| Crystal | Symmetry | Theory | Remark | E_f [eV per atom] |
|---|---|---|---|---|
| Nb5Te4 | #87 | vdW-DF | doubtful: it includes the strain energy of another functional's geometry | -0.23 |
| Nb3TiC3Si | #156 | PBE | - | -0.69 |
| ZrNbSi4 | #38 | revPBE | - | -0.50 |
| Sr2AgInO4 | #123 | PBEsol | doubtful: it includes the strain energy of another functional's geometry | -1.85 |
| CuCoS2 | #187 | LDA | doubtful: it includes the strain energy of another functional's geometry | -0.17 |
| ScPb2SbO6 | #44 | PBE | - | -1.84 |
| GaBAsSb | #25 | PBEsol | - | 0.18 |
| In5GaAl2As6Sb2 | #6 | PBEsol | - | -0.18 |
| Zr3TaC4 | R-3m | PBEsol | doubtful: it includes the strain energy of another functional's geometry | -0.93 |
| Ga2InAlSb4 | P3m1 | MS2 | doubtful: it includes the strain energy of another functional's geometry | -0.12 |
| LiCrS2 | #12 | PBEsol | - | -1.03 |
| PbSrTi2O6 | #99 | PBE | - | -2.74 |